Simulation summary

CsCl-type AlIr, at 6 GPa | PET-MAD-S 1.6 (machine-learned potential) | volume 13.1 Å³ per atom